C$_2$H$_5$* → CH$_3$* + CH$_2$* on Al/Ru-terminated RuAl(110); optB88-vdW//rev-vdW-DF2 (remark: not checked against measurements); energy change of the surface reaction, each species adsorbed on its own: 0.12 eV
bilayer of H-WSeTe (Te-W-Se from the bottom) on H-WSeTe (Se-W-Te from the bottom) in AbA CbC stacking, bottom-up stacking notation, uppercase anions; HSE06 on r2SCAN+rVV10 geometries (remark: not checked against measurements); K-point valence band edge referenced to the upper vacuum level: -5.666 eV; VBM weight on layer 1 from the bottom: 50 %; VBM weight on layer 2 from the bottom: 50 %; conduction band minimum at 0.58 of the way along Γ–K relative to the top vacuum level: -3.877 eV; fraction of the CBM state localized on layer 1 from the bottom: 50 %; fraction of the CBM state localized on layer 2 from the bottom: 50 %
Si–O bond cleavage in Si(OH)$_3$-OB(OH)$_2$ (a borosilicate glass cluster model) by H$_2$PO$_4$⁻ in aqueous solution, associative attack at 1 molar etchant, with 3 more water molecules included explicitly; ωB97M-V/C-PCM//B3LYP-D4 (remark: this method missed its lab check); ΔG of the reactant complex vs. separated reactants (25 °C): -4.4 kJ mol⁻¹; ΔG of TS1 for Si-O bond formation at 25 °C with respect to the separate reactants: 14.0 kJ mol⁻¹; relative Gibbs energy of the intermediate adduct (25 °C, separated reactants taken as zero): 12.8 kJ mol⁻¹; ΔG(TS2, Si–O cleavage + H transfer) vs. separated reactants at 25 °C: 43.9 kJ mol⁻¹; Gibbs free energy of the product complex relative to the separated reactants at 25 °C: 0.5 kJ mol⁻¹
perovskite SrZrO$_3$ with 2 substitutional Sc_Zr and 1 V_O in 8 formula units, most stable configuration found, stress-free, Pm symmetry, pseudocubic setting (a ≤ b ≤ c); DFT-LDA (remark: the same calculation in r2SCAN+rVV10 missed its lab check); frequency of the soft mode polarized along a: 118 cm⁻¹; soft-mode wavenumber along b: 239 cm⁻¹; c-axis soft-mode frequency: 221 cm⁻¹; Δε$_{soft}$/ε$_{ion}$ along a: 0.12; soft-mode share of the b-axis lattice permittivity: 0.15; Δε$_{soft}$/ε$_{ion}$ along c: 0.15
F at an O vacancy near the interface of SiO$_2$ with Si-strained Si$_{0.75}$Ge$_{0.25}$(001), 5.6 Å into the a-SiO$_2$ from interface 1; HSE06 hybrid DFT (remark: one site in one model; not checked against measurements); final-minus-initial energy of the passivation reaction, exchanging atoms with molecular F$_2$, at E$_F$ = E$_v$ + E$_g$/2 of Si$_{0.75}$Ge$_{0.25}$: -3.83 eV; HF-based passivation reaction energy with 1/2 H$_2$ by-product (negative if exothermic), Fermi energy at mid-gap of Si$_{0.75}$Ge$_{0.25}$: -0.93 eV
monoclinic zirconia (P2$_1$/c), Pd replacing Zr, charge -3, spin 1/2, about C1 symmetry, nucleus: O with 3 Zr at 2.06 to 2.20 Å and 1 Pd at 2.12 Å, 2.12 Å from the atom with the most spin; r2SCAN on HSE06 geometries; eQV_zz/h at the ¹⁷O nucleus: -1.16 MHz; spin density integrated over the atom's Voronoi cell: 0.040 electrons
hydroxylated monoclinic-phase HfO$_2$ (-111), OH site density 2.3 per nm² terminal plus 2.3 per nm² bridging, reaction O-H* + Mn(iPr-amd)2 → O-Mn(iPr-amd)* + HiPr-amd (first ligand exchange; iPr-amd = N,N'-diisopropylacetamidinato), surface supercell of 1.31 nm²; r2SCAN+rVV10 (remark: this method missed its lab check on barriers; a barrierless path may exist; crowded by its periodic images); activation barrier from the adsorbed state: 0.41 eV; transition-state energy relative to the separated reactants: -1.65 eV; reverse activation barrier measured from the adsorbed final state: 0.40 eV
non-crystalline In–Ga–Zn oxide with [In]:[Ga]:[Zn] = 2:1:2, O atom (bonded to 2 Ga and 1 Zn; 1.76 Å from the defect) at an O vacancy holding two H (charge +2; as one H on metal and a hydroxyl; the missing O was bonded to 1 In, 1 Ga and 1 Zn; nearest metals Ga at 1.7 Å, In at 2.3 Å, Zn at 2.4 Å, In at 3.3 Å and Zn at 3.4 Å); r2SCAN meta-GGA (remark: not checked against measurements; a learned potential made the glass; without the cell's charged background, about 0.2 eV higher per unit of positive charge; with the core hole its sign may differ); initial-state O 1s core-level binding energy shift relative to the O average in the defect-free film: 0.59 eV; initial-state contribution to the O 1s binding energy shift, referenced to the same atom with no defect present: 0.18 eV
amorphous ternary oxide containing indium and zinc in a mole ratio of 5 to 1, O atom (bonded to 2 In and 2 Zn; 2.27 Å from the defect) at an O vacancy holding two H (charge +2; as one H on metal and a hydroxyl; the missing O was bonded to 3 In; nearest metals In at 2.0 Å, In at 2.3 Å, In at 2.7 Å, Zn at 2.8 Å and In at 3.5 Å); LAK on r2SCAN geometries (remark: such values missed their lab check; a learned potential made the glass); electric quadrupole coupling constant C_Q of the O-17 nucleus: -1.20 MHz
first transition state in the aqueous cleavage of the Si-H bond of Si(OSiH3)2(SiH3)-H (a cluster model of silicon's native oxide) by HF2⁻, 3 further explicit waters, etchant at 1 mol/L, associative path; at this point: Si-F forms and H transfer; B3LYP-D4/C-PCM; d(Si–H) for the bond to the leaving group: 1.472 Å; imaginary frequency magnitude: 72 cm⁻¹; forming Si–F bond distance: 2.130 Å; attack angle relative to the bond to the leaving group: 80 °
F-43m BAs with [Ge_As] = 1.1×10²¹ cm⁻³ (3.12% of As sites), periodic neutral impurities, r2SCAN lattice of the undoped host, spin-orbit coupling neglected; r2SCAN meta-GGA (remark: not checked against measurements); depth of E$_F$ below the valence-band edge for rigid undoped-host bands with the same hole count: 0.391 eV; electronic density of states at E$_F$ from the undoped band structure, held rigid with the same number of valence band holes: 4.7e+21 per eV per cm³
alpha-quartz silica (P3$_2$21), defect pair of S replacing O and B replacing Si, charge +2, spin 1/2, about C1 symmetry, nucleus: Si with 3 O at 1.58 to 1.60 Å and 1 S at 2.36 Å, 2.36 Å from the atom with the most spin; DD-PBE0 on HSE06 geometries (remark: the isotropic part lacks core polarization); ²⁹Si a$_{iso}$: 20.5 MHz; axial spin-dipolar term b of the ²⁹Si A-tensor (A∥ = a$_{iso}$ + 2b): 0.88 MHz
Ti incorporated on the Si sublattice where Si-terminated CoSi$_2$(111) meets Ru(0001) in a coincidence lattice, replacing silicon 2.5 Å away from the interface, one solute atom every 0.86 nm², ruthenium strained 2% and 2% to fit a 7:13 ratio of surface cells at 5.2° rotation; r2SCAN meta-GGA (remark: not checked against measurements; an idealized interface, with no sites tried inside the Ru); segregation energy E$_{seg}$ (zero: solute substituting in bulk CoSi$_2$, negative: bound): 0.00 eV
Si substituting for Co at the coincidence interface of B20 CoSi(001) with TiN(001), antisite at an Co site, 1.0 Å from the interface plane, 0.77 nm² of interface per antisite, matching 4:9 surface unit cells, rotated 0°, TiN at -2.4% and -2.4% strain; r2SCAN meta-GGA (remark: not checked against measurements; an idealized interface, with no sites tried inside the TiN; r2SCAN probably overstates its magnetism; the host has moments that may be an artifact; the interface was relaxed in a higher electronic state); segregation energy E$_{seg}$ (zero: solute substituting in bulk CoSi, negative: bound): -1.34 eV
palladium at the Σ9 (221)[1-10] symmetric tilt grain boundary in bcc molybdenum, area per solute atom of 0.89 nm²; RPBE (remark: only its sign in r2SCAN was checked against measurements); solute-induced change in the work of separation per solute atom in the Rice-Wang model, lowest-energy site on either fracture surface (negative = embrittling): -0.65 eV
(2×2)-O_hcp/Ru(0001) at θ_O = 0.25, Cl atom (bonded to Nb, and to Ru of the surface; one of 2 alike) of intact adsorbed NbCl5, surface concentration Γ = 0.99 nm⁻²; RPBE ΔSCF on r2SCAN+rVV10 geometries (remark: its lab check passed, but had no case like this); BE(Cl 2p3/2) relative to the Fermi edge with single-line experimental calibration: 198.56 eV